Within LAK on r2SCAN geometries, an O atom (neighbours Zn at 1.85 Å (which has 3 O), In at 2.06 Å (4 O), In at 2.10 Å (6 O); 3.24 Å from the defect) at an O vacancy holding one H (charge 0; as H on metal; the missing O was bonded to 1 In and 2 Ga; nearest metals In at 2.0 Å, Zn at 2.2 Å, In at 3.1 Å, Ga at 3.2 Å and Ga at 3.2 Å) in amorphous indium gallium zinc oxide with an atomic ratio of In:Ga:Zn = 2:3:1 (remark: not checked against measurements; a learned potential made the glass; this form is never the stable one in HSE06) is found to have an isotropic component of the ¹⁷O hyperfine tensor of -63.0 MHz, a ¹⁷O HFC tensor principal value of least magnitude of -53.2 MHz, a principal value of A(¹⁷O) with the second-largest magnitude of -53.4 MHz and a ¹⁷O hyperfine coupling A_zz (largest-magnitude principal value) of -82.3 MHz.